DFT results

transition-state theory on ωB97M-V//r2SCAN+rVV10 predicts that the reaction N-H* + InMe3 → N-InMe2* + CH4 (first ligand exchange) on β-Si₃N₄(0001) terminated with 6.0 NH₂ and 6.0 NH groups per nm² (surface supercell of 1.50 nm²) (remark: r2SCAN+rVV10 missed its lab check on barriers) has a log10 of the rate constant of crossing the barrier in s⁻¹ (from the adsorbed state, 300 °C) of 0.4 and a log10 of the rate constant of crossing the barrier in s⁻¹ (from the adsorbed state, 400 °C) of 2.3. r2SCAN gives In at the Σ11 (332)[11̄0] STGB in bcc Mo (solute coverage of one atom per 0.93 nm²) (remark: this method missed its lab check) a segregation energy from a substitutional site in bulk Mo (negative if bound) (most stable site) of -0.74 eV. HISS gives an O vacancy paired with a F-for-O substitution (V_O–F_O) in monoclinic HfO₂ (P2₁/c) (first O site 4-coordinate by Hf, mean 2.20 Å, second O site 3-coordinate by Hf, mean 2.08 Å, spin-only moments 0 μB (charge +1) and 1 μB (charge 0)) (remark: such values missed their lab check) a vertical photoionization energy (electron release from charge 0) of 1.79 eV. r2SCAN-D4//ωB97X-D3(BJ) predicts that gaseous WO2(NH2)2 (name: diamidodioxotungsten) (remark: not checked against measurements) has a vertical ionization energy of 9.57 eV, an adiabatic ionization energy of 9.60 eV, an adiabatic electron affinity of 0.50 eV and an anion vertical detachment energy of 1.92 eV. r2SCAN+rVV10 gives tantalum cluster (n = 4) on a bare AlN(101̄0) substrate (lowest-energy 3D or upright configuration) a shortest Ta-Ta distance within the cluster of 2.44 Å, a shortest distance to a surface N atom of 2.06 Å, a net Bader charge on the cluster of 0.31 e, a net Hirshfeld spin moment on the cluster of 1.6 μB and an adhesion energy against the free cluster frozen in this shape (positive if bound) of 8.00 eV. HSE06 on r2SCAN geometries gives C on As's site at the Ga core of the perfect 60° dislocation in GaAs (F4̄3m) (Burgers vector 1/2⟨110⟩, line along ⟨110⟩, glide plane (111), core structure: glide set, with a 5/7 ring and a single period, one defect per 16.0 Å of line) (remark: the same calculation in r2SCAN missed its lab check in Si; includes the potential of a charged line, which depends on the cell) a binding energy to the dislocation (positive if they attract, charge -1) of 0.71 eV. LAK on r2SCAN geometries predicts that an O atom (bonded to 3 In at 2.08 to 2.17 Å) in amorphous ternary oxide containing indium and zinc in a mole ratio of 5 to 1 (quenched sample no. 1, free of defects) (remark: such values missed their lab check; a learned potential made the glass) has a quadrupole coupling C_Q of ¹⁷O of 3.41 MHz. LDA predicts that the rutile modification of TiO₂ ((100) film strained 25% of the way to the lattice of RuO2, space group Pnnm, the ideal rutile cell's axes, single domain at 0 K and fixed strain) (remark: the same calculation in r2SCAN+rVV10 missed its lab check; functionals disagree on whether it's polar; undoped rutile TiO2 comes out much too soft) has a permittivity between fields of ±1 MV/cm (normal to the film) of 208, a polarization induced by 1 MV/cm (normal to the film) of 18.29 μC/cm² and an energy density stored at 1 MV/cm (normal to the film) of 8.18 J/cm³.